Computed values

Q: What does optPBE-vdW give for AuAlZn in P4/nmm (3 + 3 superlattice)?
A: The density of electronic states g(E) within roughly 0.4 eV on either side of the Fermi level is 0.348 states/eV per atom.

Q: What does optB88-vdW give for TaRuCoAl in F-43m?
A: The density of electronic states g(E) within roughly 0.4 eV on either side of the Fermi level is 0.624 states/eV per atom, the electron spin polarization in an energy window around E$_{F}$ is 31.98 % and the maximum atom-resolved spin moment is 0.742 μB.

Q: What does r2SCAN give for InSnCu$_{2}$ in #164 ((4+4) SL)?
A: The density of electronic states g(E) within roughly 0.4 eV on either side of the Fermi level is 0.341 states/eV per atom.

Q: What does PBEsol give for MnCoNi$_{2}$ in #123?
A: The density of electronic states g(E) within roughly 0.4 eV on either side of the Fermi level is 1.380 states/eV per atom, the electron spin polarization in an energy window around E$_{F}$ is 19.04 %, the maximum atom-resolved spin moment is 2.618 μB, the magnetocrystalline anisotropy K per atom (K > 0 for an easy axis) is 0.024 meV per atom, the MCA energy density (+ easy axis, − easy plane) is 0.359 MJ/m³ and the orbital magnetic moment of the most magnetic element is 0.028 μB.